Simulation summary

Within DD-PBE0 on HSE06 geometries, the Ge-H pair (Ge_Si–H_i) in 4H-SiC (#186) (4H, Si(k) site, q = 0, S = 1/2, approx. Cs symmetry) (remark: this charge is never the stable one) is found to have a summed spin population Σρ(C) of 0.36 electrons, a summed spin population Σρ(Ge) of 0.00 electrons, a summed spin population Σρ(H) of 0.47 electrons and a summed spin population Σρ(Si) of 0.17 electrons.